DFT results

| compound | space group | case | method | remark | smallest-magnitude principal value of the ¹⁴N hyperfine tensor [MHz] | ¹⁴N A-tensor eigenvalue of intermediate magnitude [MHz] | A(¹⁴N) principal value (largest in magnitude) [MHz] | core-polarization correction to the ¹⁴N Fermi-contact hyperfine coupling [MHz] |
|---|---|---|---|---|---|---|---|---|
| beta-Si3N4 | P6_3/m | interstitial hydrogen atom (H_{i}), charge 0, spin 1/2, about C3h symmetry, nucleus: N with 3 Si at 1.74 Å, 2.44 Å from the atom with the most spin, mean of 3 alike | HSE06 | this charge is never the stable one | 2.34 | 2.36 | 10.3 | -2.41 |